Computed values

compound; system; theory; min. P-Cl distance (centre to ligand) [Å]; longest P–Cl distance from the central atom to a ligand [Å]; P–S separation [Å]; chlorine–phosphorus–chlorine angle [°]; smallest Cl–P–S valence angle [°]; largest chlorine–phosphorus–sulfur bond angle [°]
gaseous PCl2(SH); name: dichloro(sulfanyl)phosphine; ωB97X-D3(BJ); 2.044; 2.054; 2.095; 100; 97; 103